DFT results

Formula & Case & Theory & Remark & Log10 of the defect's diffusivity in cm²/s (charge +1, at 100 °C) & Log10 of the defect's diffusivity in cm²/s (charge +1, at 200 °C) & Log10 of the defect's diffusivity in cm²/s (charge +1, at 300 °C) & Log10 of the defect's diffusivity in cm²/s (charge +1, at 400 °C) \\
\hline
interstitial H in loosely packed, low-density amorphous InGaZnO4 (5.53 g/cm³) & 168-atom sample no. 2 & HISS + transition-state theory with r2SCAN prefactors & a learned potential made the glass; the activation energy is too high, to judge by measurements & -18.1 & -14.5 & -12.3 & -10.7 \\